First-principles data

Cu2CdGeTeS3 [Cm] was studied in r2SCAN+rVV10, where its formation energy equals -0.41 eV per atom.
Ga3Se2S2 [C2/m] was studied in r2SCAN+rVV10, where its formation energy equals -0.56 eV per atom.
Within r2SCANh, Zn16SnSi7O32 [I-4] is found to have a formation energy of -2.19 eV per atom.
Ni2TaGa [Fm-3m] was studied in r²SCAN, where its formation energy equals -0.37 eV per atom.
Within r²SCAN, Er4O4S3 [Amm2] is found to have a formation energy of -3.22 eV per atom.
Within r²SCAN, τ-Co23B6 is found to have a formation energy of -0.09 eV per atom.
Within r²SCAN, Zr2Au3 [P4/nmm] is found to have a formation energy of -0.63 eV per atom.
Within r²SCAN, Zn3FeSn4P16O48 [P2] is found to have a formation energy of -2.11 eV per atom.
Within r²SCAN, Ba3Fe3N5 [P-1] is found to have a formation energy of -0.56 eV per atom.
Within r²SCAN, TbCuAl2 [Cmcm] is found to have a formation energy of -0.49 eV per atom.
Ti16Ge4BN7 [Pm] (no spin) was studied in r²SCAN, where its formation energy equals -1.32 eV per atom.
Hf3Zn2Ga10Al [P4mm] was studied in r2SCAN+rVV10, where its formation energy equals -0.26 eV per atom.
barium pentatitanate (BaTi5O11) [P21/c] was studied in r²SCAN, where its formation energy equals -3.37 eV per atom.
TiNb2AlB8 [P6/mmm] was studied in r²SCAN, where its formation energy equals -0.68 eV per atom.
Within r²SCAN, orthorhombic Naples yellow [Ima2] is found to have a formation energy of -1.50 eV per atom.
K2ZnSiTe4 [I-42m] was studied in r2SCAN+rVV10, where its formation energy equals -0.73 eV per atom.
Within r²SCAN, Zn3P2S8 [C2] is found to have a formation energy of -0.47 eV per atom.
Within r²SCAN, Sr6ZnHf(BO3)6 [R-3] is found to have a formation energy of -3.00 eV per atom.
Ni2ZrGe [P21/c] was studied in r²SCAN, where its formation energy equals -0.60 eV per atom.
Zn15CoV16O48 [P1] was studied in r2SCAN+U, where its formation energy equals -2.15 eV per atom.
Within r2SCAN+rVV10, BiIn3S6 [P21/m] is found to have a formation energy of -0.67 eV per atom.
Within r²SCAN, Ca12RhV7O32 [P1] is found to have a formation energy of -2.92 eV per atom.
Within r²SCAN, Ir3Ge4 [C2/m] is found to have a formation energy of -0.29 eV per atom.
La16MnO16Se3S8 [Fmm2] was studied in r²SCAN, where its formation energy equals -3.11 eV per atom.